DFT results

According to r2SCAN + T-matrix, a substitutional Cu impurity at the C site in 4H-SiC (4H structure, k site of the C sublattice, charge state 0, 2S = 3) (remark: not checked against measurements; leaves out scattering by the defect's spin or reorientation) has a lowest frequency of resonant phonon scattering, identified from phase shifts, sharp or broad of 4.2 THz.